Calculated properties

[PET-OMat-S (machine-learned potential)] Hf4GeC2S in P-6m2, No. 187: elastic stiffness coefficient c44 = 121.8 GPa, VRH Poisson's ratio = 0.230, longitudinal sound speed in the polycrystalline material = 5.106 km/s, isotropic aggregate V_S = 3.025 km/s, Debye temperature (elastic) = 400.1 K
[PET-OMAD-S (machine-learned potential)] Ir3Ga in I4/mcm, No. 140: elastic stiffness coefficient c44 = 113.3 GPa, VRH Poisson's ratio = 0.320, longitudinal sound speed in the polycrystalline material = 4.826 km/s, isotropic aggregate V_S = 2.483 km/s, Debye temperature (elastic) = 343.1 K
[HISS] Sr3PBr3 in Pm-3m, No. 221: elastic stiffness coefficient c44 = 15.49 GPa, VRH Poisson's ratio = 0.236, longitudinal sound speed in the polycrystalline material = 4.112 km/s, isotropic aggregate V_S = 2.416 km/s, Debye temperature (elastic) = 246.5 K
[PET-MAD-S 1.6 (machine-learned potential)] AuCuIn4 in P4/mmm, No. 123: elastic stiffness coefficient c44 = 24.52 GPa, VRH Poisson's ratio = 0.348, longitudinal sound speed in the polycrystalline material = 3.194 km/s, isotropic aggregate V_S = 1.543 km/s, Debye temperature (elastic) = 183.3 K
[MACE-MPA-0 (machine-learned potential)] Sr3BeN2O in P4/mmm, No. 123: elastic stiffness coefficient c44 = 24.96 GPa, VRH Poisson's ratio = 0.285, longitudinal sound speed in the polycrystalline material = 5.468 km/s, isotropic aggregate V_S = 2.997 km/s, Debye temperature (elastic) = 384.6 K
[MACE-MPA-0 (machine-learned potential)] NiZnGe in P4/nmm: elastic stiffness coefficient c44 = 25.31 GPa, VRH Poisson's ratio = 0.363, longitudinal sound speed in the polycrystalline material = 4.145 km/s, isotropic aggregate V_S = 1.920 km/s, Debye temperature (elastic) = 263.3 K
[WC] GaAl3N2P2 in P3m1, No. 156: elastic stiffness coefficient c44 = 43.03 GPa, VRH Poisson's ratio = 0.306, Vickers hardness (empirical model) = 7.870 GPa, longitudinal sound speed in the polycrystalline material = 7.585 km/s, isotropic aggregate V_S = 4.007 km/s, Debye temperature (elastic) = 536.2 K
[LDA] LiYPtSi in F-43m, No. 216: elastic stiffness coefficient c44 = 44.85 GPa, VRH Poisson's ratio = 0.345, longitudinal sound speed in the polycrystalline material = 4.651 km/s, isotropic aggregate V_S = 2.262 km/s, Debye temperature (elastic) = 301.0 K
[SevenNet-l3i5 (machine-learned potential)] NbPdSi in I4mm, No. 107: elastic stiffness coefficient c44 = 52.32 GPa, VRH Poisson's ratio = 0.440, longitudinal sound speed in the polycrystalline material = 5.052 km/s, isotropic aggregate V_S = 1.654 km/s, Debye temperature (elastic) = 223.3 K
[PET-MAD-S 1.6 (machine-learned potential)] RhCu2Ga in P4/mmm, No. 123: elastic stiffness coefficient c44 = 93.25 GPa, VRH Poisson's ratio = 0.304, longitudinal sound speed in the polycrystalline material = 5.075 km/s, isotropic aggregate V_S = 2.692 km/s, Debye temperature (elastic) = 385.0 K
[PBEsol] KNaCaSn in F-43m, No. 216: elastic stiffness coefficient c44 = 18.54 GPa, VRH Poisson's ratio = 0.208, longitudinal sound speed in the polycrystalline material = 3.786 km/s, isotropic aggregate V_S = 2.299 km/s, Debye temperature (elastic) = 243.2 K
[MACE-MPA-0 (machine-learned potential)] Au2PdSn in I-4m2: elastic stiffness coefficient c44 = 18.23 GPa, VRH Poisson's ratio = 0.438, longitudinal sound speed in the polycrystalline material = 3.032 km/s, isotropic aggregate V_S = 1.007 km/s, Debye temperature (elastic) = 129.1 K